Simulation summary

Cu (copper) (No. 225), ordered alloy with P substituting for 1 of 16 Cu atoms, neutral Cu15P cell of symmetry Im-3m, in tension along [110], other stresses relaxed by r²SCAN => separation of the copper–phosphorus neighbours most extended by the load at 0% applied tensile strain 2.533 Å, separation of the copper–phosphorus neighbours most extended by the load at 1% applied tensile strain 2.565 Å, separation of the copper–phosphorus neighbours most extended by the load at 2.5% applied tensile strain 2.616 Å, separation of the copper–phosphorus neighbours most extended by the load at 5% applied tensile strain 2.701 Å, separation of the copper–phosphorus neighbours most extended by the load at 6.2% applied tensile strain 2.742 Å, separation of the copper–phosphorus neighbours most extended by the load at 7.5% applied tensile strain 2.783 Å
AlN (aluminum nitride), substitutional strontium impurity at the aluminum site, charge +2, spin 3/2, about Cs symmetry, nucleus: N with 4 Al at 1.85 to 1.91 Å, 2.78 Å from the atom with the most spin, mean of 2 alike by HSE (remark: the ground state is unsure) => a_iso(¹⁴N) 1.37 MHz, nitrogen-14 anisotropic hyperfine parameter (A∥ − a)/2 1.13 MHz, local spin population from Voronoi analysis 0.059 electrons, Ns↑ − Ns↓ in the atom's PAW sphere 0.002 electrons, PAW-sphere p spin population of the atom 0.044 electrons
monoclinic hafnia (No. 14), substitutional sulfur impurity at the oxygen site paired with a substitutional nitrogen impurity at the oxygen site, charge 0, spin 1/2, on the O site with 4 Hf at a mean 2.20 Å and the O site with 3 Hf at a mean 2.08 Å, about C1 symmetry, nucleus: Hf with 5 O at 2.06 to 2.25 Å, 1 N at 2.18 Å and 1 S at 2.59 Å, 2.18 Å from the atom with the most spin by r2SCAN on HSE06 geometries (remark: this charge is never the stable one; the isotropic part lacks core polarization) => ¹⁷⁷Hf Fermi contact hyperfine interaction -15.4 MHz, ¹⁷⁷Hf dipolar HFC A_dip (A∥ = A_iso + 2A_dip) 1.96 MHz
amorphous In-Zn oxide (In:Zn = 5:1), O atom (bonded to 3 In and 1 Zn; 3.75 Å from the defect) at an O vacancy (charge 0; the missing O was bonded to 3 In and 1 Zn; nearest metals In at 2.0 Å, In at 2.2 Å, In at 2.5 Å, Zn at 3.3 Å and In at 3.5 Å) by r²SCAN (remark: not checked against measurements; a learned potential made the glass; it may ionize in a larger cell; with the core hole its sign may differ) => initial-state O 1s binding energy relative to the average for oxygen in the defect-free film -0.20 eV, ΔEB(O 1s, initial state) with respect to the same site in the defect-free cell -0.07 eV
hydrogen interstitial in the subsurface region of Mo(100), the most weakly bound atom of an adsorbed layer of 10.1 H atoms/nm² (8 per cell), with the others left on the surface, most stable site up to 2.15 Å deep by RPBE on rescaled rev-vdW-DF2 geometries (remark: the same calculation in rev-vdW-DF2 missed its lab check on pure metals) => relative energy vs. surface H 0.82 eV
alpha-cristobalite SiO2 (101) surface carrying 4.9 × 10¹⁴ single silanols/cm², band of the O-H stretch of OH bonded to Hf (one mode per cell) at the reacting site after the step Hf-O-H* + ZnEt2 → Hf-O-ZnEt* + C2H6 (earlier: HfCl4 binds at O-H and loses Cl as HCl, then H2O replaces the grafted group's Cl with OH, releasing HCl (three times)), 1.6 nm² cell by rev-vdW-DF2 (remark: such values missed their lab check in r2SCAN+rVV10; the product may have lower forms) => harmonic vibrational wavenumber ν̃ 3732 cm^-1
NiSi (nickel monosilicide) (No. 62), iridium at an interstitial site by PBEsol on r2SCAN geometries (remark: not checked against measurements; it pushes an atom of Ni off its site) => heat of solution of Ir from bulk iridium 0.45 eV
subsurface interstitial P under the stepped Ru(10-15) surface, 1.0 P atoms/nm², most stable site 2.15 to 4.3 Å deep by rev-vdW-DF2 (remark: metastable, as a structure with a displaced host atom lies over 1 eV lower) => maximum displacement of the host atoms 0.36 Å, lattice distortion energy of the host 3.18 eV
clean Ge(001)-2×1, reaction PCl3(g) → PCl2* + Cl* (dissociative adsorption; the two halves go to facing atoms of two dimer rows) at whichever two nearby dimer atoms give the lowest path (bare Ge and bare Ge), 2.56 nm² cell by rev-vdW-DF2//r2SCAN+rVV10 (remark: not checked against measurements) => adsorption energy of the reactant before it reacts (negative values mean binding) -0.71 eV, ΔE_rxn from the separated reactants to the product -1.71 eV, best-site reaction energy, separated reactants to product (best of the sites found) -1.76 eV
N_O defect near the interface between amorphous Al2O3 and the amorphous InGaZnO4 beneath it, 6.6 Å into the amorphous InGaZnO4 from interface 2, at a site bonded to 2 Ga + 1 In + 1 Zn, Fermi level at the VBM of amorphous InGaZnO4, against N2 molecules and O2 molecules by HSE (remark: one site in one model; includes a wider rearrangement of the stack; not converged with the cell's size; an unsure charge correction; its depth differs with its charge; not checked against measurements) => E_form(q = +2) 1.04 eV
glassy Hf2Si2O5N2, reaction Si-N + H2 → Si-H + H-N of one molecule with one Si-N bond, at one 1.68 Å bond picked for a low transition state, with the attacked Si bonded to 2 O and 2 N, and the leaving N to 2 Si and 1 Hf at angles of 121° and 128° to the bond, with the molecule beside it, before it reacts by r2SCAN+rVV10 (remark: a learned potential made the glass) => partial charge of the attacked silicon from Bader analysis 3.20 e, Bader charge on the leaving N atom -2.14 e, AIM charge on the attacking hydrogen atom from the reactant molecule 0.01 e, Bader charge on the transferred H atom -0.01 e
monoclinic gallium(III) oxide, substitutional palladium impurity at the gallium site, charge 0, spin 1/2, on the Ga site with 6 O at a mean 2.00 Å, about C1 symmetry, nucleus: O with 2 Ga at 1.83 to 1.84 Å and 1 Pd at 2.00 Å, 2.0 Å from the atom with the most spin by r2SCAN on HSE06 geometries (remark: in a test radical the isotropic part was over 25% off the all-electron value) => ¹⁷O A_iso -13.8 MHz, ¹⁷O anisotropic HFCC A_aniso (A∥ = A_iso + 2A_aniso) -1.41 MHz
gas-phase oxidative addition of GeH4 to Ru(CO)3 to form RuH(GeH3)(CO)3 by transition-state theory with Eckart tunneling on r2SCAN-D4//ωB97X-D3(BJ) (remark: the same calculation in ωB97M-V missed its lab check on rates; in ωB97M-V at 300 °C it's limited by collisions, so only an upper bound; overstated, as the saddle lies below the reactants; may be far slower at low pressure) => common logarithm of the high-pressure limiting rate coefficient in cm³ molecule⁻¹ s⁻¹ at 100 °C -9.5, common logarithm of the high-pressure limiting rate coefficient in cm³ molecule⁻¹ s⁻¹ at 200 °C -9.5, common logarithm of the high-pressure limiting rate coefficient in cm³ molecule⁻¹ s⁻¹ at 300 °C -9.4, common logarithm of the high-pressure limiting rate coefficient in cm³ molecule⁻¹ s⁻¹ at 400 °C -9.4
O interstitial near the amorphous HfO2/amorphous In2O3 interface, 0.3 Å into the amorphous HfO2 from interface 2, bonded to 1 Hf + 2 O at charge +2, bonded to 3 Hf at charge -2, Fermi level at the VBM of amorphous In2O3, against O2 molecules by r²SCAN (remark: one site in one model; not checked against measurements) => E_form(q = +1) 0.80 eV, E_form(q = 0) 0.53 eV
amorphous ternary oxide containing indium and zinc in a mole ratio of 1 to 5, Zn atom (bonded to 4 O at 1.95 to 2.06 Å), defect-free, quenched sample 5 by r²SCAN (remark: such values missed their lab check; a learned potential made the glass) => QCC C_Q for Zn-67 17.8 MHz, ηQ 0.56
β-silicon carbide, substitutional copper impurity at the silicon site, 3C polytype, charge 0, spin 3/2, about Td symmetry, nucleus: Si with 4 C at 1.88 to 1.89 Å, 6.17 Å from the atom with the most spin, mean of 12 alike by r2SCAN on HSE06 geometries => local spin population from Voronoi analysis 0.003 electrons
C (carbon) (No. 227), hydrogen at an interstitial site paired with a substitutional sulfur impurity, charge 0, spin 1/2, about Cs symmetry, nucleus: C with 4 C at 1.52 to 1.57 Å, 2.48 Å from the atom with the most spin, mean of 2 alike by r2SCAN on HSE06 geometries => local spin population from Voronoi analysis 0.026 electrons
CoSi2 (cobalt disilicide) (No. 225), (111) cleavage with Sc replacing Co atoms at the fracture plane, fluorite-type structure, 2.05 Sc per nm² or 1 per 4 primitive cells of the plane, neutral cell, cut between atomic planes 1.53 Å apart, with Si outermost on both sides by r2SCAN+rVV10 on r2SCAN geometries (remark: not checked against measurements) => change in relaxed cleavage energy per scandium atom (energy of segregation from the crystal to the cleaved surface, negative means embrittlement) -2.21 eV, relaxed (W_sep − W_sep,pure)/W_sep,pure -18.8 %, Griffith work of fracture after relaxation (both fracture surfaces together) 3.12 J/m2
amorphous ternary oxide containing indium and gallium in a mole ratio of 1 to 5, O atom (bonded to 4 Ga; 3.53 Å from the defect) at interstitial H (charge +1; as a hydroxyl; nearest metals Ga at 2.3 Å, Ga at 2.6 Å, Ga at 2.8 Å, Ga at 2.8 Å and Ga at 2.8 Å) by r²SCAN (remark: such values missed their lab check; a learned potential made the glass) => ¹⁷O C_Q -4.60 MHz, ηQ 0.63
unsupported 6-cation-layer (001) slab cleaved from ferroelectric o-Hf0.5Zr0.5O2 (Pca21), polar axis c, Hf and Zr in alternate planes, 1×2 cell, with 2 × (OH⁻ added on the positive face and H⁺ added on the negative face), doped with 2 In for Hf and 1 O vacancy per 53 Å² cell, dopants in the outermost cation layer at the polarization's negative face by r2SCAN+rVV10 (remark: this method missed its lab check; includes a lasting rearrangement of the host; includes a rearrangement of a face with the dopants in the middle) => E_seg(In) vs. slab center, negative means segregation is favored -0.488 eV per In
monoclinic zirconium dioxide (No. 14), substitutional palladium impurity at the zirconium site, net spin 1 μB at charge -1 and 0 μB at charge -2, in a metastable form at charge -1 by r²SCAN (remark: the carrier changes its orbital on the way; the host also self-traps holes; from an extrapolated curve; such barriers missed their lab check, and real ones can be far lower) => classical activation energy for hole capture at charge -2, from the CC diagram 0.06 eV
low-density a-InGaZnO4 model with ρ = 5.53 g·cm⁻³, Zn atom (bonded to 4 O and 1 H; to 4 O without the defect; 1.81 Å from the defect) at an O vacancy holding two H (charge 0; as two H on metals; the missing O was bonded to 3 In and 1 Ga; nearest metals Ga at 1.9 Å, In at 2.3 Å, In at 2.4 Å, In at 2.8 Å and Zn at 3.3 Å) by LAK on r2SCAN geometries (remark: such values missed their lab check; a learned potential made the glass; includes a lasting rearrangement of the glass; the sign means little, as η is near 1) => QCC C_Q for Zn-67 7.1 MHz
parallel bilayer of GaSe-type AlS on HfS2 in AbC CaaC stacking, sites lettered from the bottom, anions in capitals, strained to a common lattice by rev-vdW-DF2 (remark: not checked against measurements) => energy relative to AbC AbbA stacking 68.42 meV per unit cell, perpendicular distance between facing atomic planes of neighbouring layers 3.594 Å, potential step (top vacuum minus bottom vacuum) 132.4 mV
pristine Rh(111), Cl atom (bonded to 3 Rh of the surface; one of 2 alike) of reacted GaCl3 (split into ClGa (on Rh) and 2 × Cl (on Rh)), coverage 1.01 per nm² by r2SCAN+rVV10 (remark: other products may be lower) => min. Cl-Rh bond length (to surface) 2.41 Å, longest Cl–Rh bond length to the surface 2.43 Å, height h above the top non-H atom of the adsorbate-free slab 1.9 Å